Crystal, Case, Functional, Remark, Result
As2Se3 in the amorphous state, "one H2O molecule, one amorphous cell, at the diffusion path's bottleneck, nearest atom 1.99 Å from its center in the gas-free matrix, minimum penetrant–matrix distance H–Se 2.32 Å", transition-state theory on r²SCAN+rVV10, "not checked against measurements; a learned potential made the glass; one of the path's saddles is unconfirmed, so the barrier may be too low; a lower path may be missing; uncertain by an order of magnitude or more; a real film may be far more permeable", "log₁₀[P/(mol m⁻¹ s⁻¹ Pa⁻¹)] (that cell, dilute gas, 200 °C) -19.1; log₁₀[P/(mol m⁻¹ s⁻¹ Pa⁻¹)] (that cell, dilute gas, 400 °C) -17.9"
Ta2O5 in the amorphous state, "one He atom, at one cell's bottleneck, in a ring of 6 Ta and 6 O atoms, centred 1.73 Å from the nearest atom of the undisturbed glass, closest contact He to O 2.09 Å", transition-state theory on r²SCAN+rVV10, not checked against measurements; a learned potential made the glass; uncertain by an order of magnitude or more; a real film may be far more permeable, "log₁₀[P/(mol m⁻¹ s⁻¹ Pa⁻¹)] (that cell, dilute gas, 25 °C) -27.7; log₁₀[P/(mol m⁻¹ s⁻¹ Pa⁻¹)] (that cell, dilute gas, 200 °C) -22.4; log₁₀[P/(mol m⁻¹ s⁻¹ Pa⁻¹)] (that cell, dilute gas, 400 °C) -19.7"